Calculated properties

formula; case; functional; remark; result
non-crystalline In–Ga–Zn oxide with [In]:[Ga]:[Zn] = 2:1:1; "O atom (bonded to 1 In and 3 Zn; 3.26 Å from the defect) at interstitial H (charge -1; as a hydroxyl; nearest metals Ga at 2.2 Å, Zn at 2.3 Å, In at 2.4 Å, In at 3.0 Å and In at 3.0 Å)"; LAK on r2SCAN geometries; "such values missed their lab check; a learned potential made the glass; it may ionize in a larger cell; metals trap two of the electrons, and in HSE06 such forms are almost never as stable as charge +1"; nuclear quadrupole coupling constant C_Q of ¹⁷O 1.51 MHz
amorphous In-Zn oxide (In:Zn = 2:1); "O atom (bonded to 3 In and 1 Zn; to 3 In and 2 Zn without the defect; 3.79 Å from the defect) at interstitial H (charge +1; as a hydroxyl; nearest metals In at 2.5 Å, In at 2.6 Å, Zn at 2.7 Å, In at 2.8 Å and Zn at 2.9 Å)"; DFT-r2SCAN; "such values missed their lab check; a learned potential made the glass"; "nuclear quadrupole coupling constant C_Q of ¹⁷O 1.83 MHz; asymmetry parameter of the nuclear quadrupole interaction 0.58"
amorphous oxide of In and Zn in the atomic ratio 1:3; "O atom (bonded to 1 In and 2 Zn; to 1 In and 3 Zn without the defect; 3.80 Å from the defect) at interstitial H (charge +1; as a hydroxyl; nearest metals Zn at 2.3 Å, Zn at 2.4 Å, Zn at 2.5 Å, Zn at 2.8 Å and In at 3.3 Å)"; HSE06 on r2SCAN geometries; "such values missed their lab check; a learned potential made the glass; includes a lasting rearrangement of the glass; the sign means little, as η is near 1"; nuclear quadrupole coupling constant C_Q of ¹⁷O -3.92 MHz
amorphous oxide of Ga and Zn in the atomic ratio 1:2; O atom (bonded to 1 Ga and 3 Zn at 1.89 to 2.01 Å), defect-free, melt-quenched sample 5; LAK on r2SCAN geometries; "such values missed their lab check; a learned potential made the glass"; nuclear quadrupole coupling constant C_Q of ¹⁷O -2.16 MHz
amorphous Ga-Zn oxide (Ga:Zn = 5:1); "O atom (bonded to 3 Ga; 3.35 Å from the defect) at an O vacancy holding two H (charge +2; as one H on metal and a hydroxyl; the missing O was bonded to 2 Ga and 1 Zn; nearest metals Ga at 1.8 Å, Ga at 2.1 Å, Zn at 2.5 Å, Ga at 2.9 Å and Ga at 3.1 Å)"; HSE06 on r2SCAN geometries; "such values missed their lab check; a learned potential made the glass"; nuclear quadrupole coupling constant C_Q of ¹⁷O 4.65 MHz
amorphous oxide of In and Zn in the atomic ratio 1:5; "O atom (bonded to 4 Zn; 3.46 Å from the defect) at an O vacancy holding one H (charge -1; as H on metal; the missing O was bonded to 2 In and 1 Zn; nearest metals In at 1.7 Å, Zn at 1.8 Å, In at 2.6 Å, Zn at 2.8 Å and In at 3.0 Å)"; HSE06 on r2SCAN geometries; "such values missed their lab check; a learned potential made the glass; it may ionize in a larger cell; metals trap two of the electrons, and in HSE06 such forms are almost never as stable as charge +1"; nuclear quadrupole coupling constant C_Q of ¹⁷O -2.82 MHz
amorphous In-Ga-Zn oxide (In:Ga:Zn = 1:4:1); "O atom (bonded to 1 In and 2 Ga; 2.45 Å from the defect) at an O vacancy (charge +2; the missing O was bonded to 2 In and 1 Ga; nearest metals In at 2.3 Å, Ga at 2.7 Å, In at 2.8 Å, Ga at 3.1 Å and Ga at 3.3 Å)"; LAK on r2SCAN geometries; "such values missed their lab check; a learned potential made the glass"; nuclear quadrupole coupling constant C_Q of ¹⁷O 5.71 MHz
amorphous In-Zn oxide (In:Zn = 5:1); "O atom (bonded to 3 In; to 4 In without the defect; 3.02 Å from the defect) at an O vacancy (charge 0; the missing O was bonded to 3 In; nearest metals In at 1.5 Å, In at 1.9 Å, In at 2.7 Å, In at 2.8 Å and Zn at 2.9 Å)"; LAK on r2SCAN geometries; "such values missed their lab check; a learned potential made the glass"; nuclear quadrupole coupling constant C_Q of ¹⁷O 1.86 MHz